DFT results

crystal  space group  method  result
hafnium digermanide (HfGe₂)  P6₂22  r2SCAN meta-GGA  states at the Fermi level 0.33 per eV per atom
CaLaTe₂  P4/mmm  r²SCAN+rVV10  states at Fermi level with spin-orbit coupling 0.37 per eV per atom
La2MgIn8  P4/mmm  r2SCAN meta-GGA  quadrupole coupling size (Mg) 1.51 MHz; highest NQR line (Mg) 0.453 MHz
Ba₂Pd₄AgIn₃  P4̄m2  r2SCAN meta-GGA  interband ε2 (0.5 eV) 55; interband ε2 (0.75 eV) 48; interband ε2 (1 eV) 34; interband ε2 (1.25 eV) 23; interband ε2 (1.5 eV) 17; interband ε2 (2 eV) 10
RbSrSnSe₃  Cmcm  r²SCAN+rVV10  energy of formation -1.35 eV per atom
La₃Ru₂Cu₂Ge₄  Immm  r2SCAN meta-GGA  unscreened plasma energy of free electrons 2.65 eV; least unscreened plasma energy over polarisations 2.48 eV; lowest plasmon 14.06 eV; sunlight absorbed by an opaque piece 51 %; daylight through a 10 nm film 29 %; width of hyperbolic range 0.00 eV
Tl2AgIn3F12  R-3m  r2SCAN meta-GGA  energy of formation -2.43 eV per atom
cubic perovskite SrPdH₃  -  r2SCAN meta-GGA  mean interband ε2 from 800 to 2500 nm 7.1
Sr₃AlO₄F  I4/mcm  r²SCAN shifted to the HSE06 gap  onset of direct absorption at 1 per μm 6.34 eV; theoretical onset above band gap 0.42 eV; onset of direct absorption at 10 per μm 7.16 eV; direct absorption at 589 nm 0.00 per μm; efficiency of an ideal solar cell 0.5 μm thick by direct absorption 0.0 %
CdSn₂O₂IBr  Cm  r²SCAN+SOC  valence spin splitting 140 meV; conduction spin splitting 3 meV; conduction spin splitting coefficient α 0.06 eV Å
La₂CuAg  Pmn2₁  r2SCAN meta-GGA  resistivity times mean free path along worst axis 43.4 ×10⁻¹⁶ Ω m²
CaMnO(BO3)  Pnma  r²SCAN+U  elastic constant (C11) 158 GPa; elastic constant (C12) 51.4 GPa; elastic constant (C13) 87.4 GPa; elastic constant (C22) 229 GPa; elastic constant (C23) 114 GPa; elastic constant (C33) 298 GPa